Computed values

Sc5SiTe4 (I4/m, no. 87) by GGA-PBEsol -> volume 24 Å³ per atom
Au2Ag8Zn (C2/m, no. 12) by PET-MAD-S 1.6 (machine-learned potential) -> volume 17 Å³ per atom
PdPt3In4 (Im-3m, no. 229) by GGA-PBEsol -> volume 17 Å³ per atom
MgPb6S7 (C2/m, no. 12) by MACE-MPA-0 (machine-learned potential) -> volume 26 Å³ per atom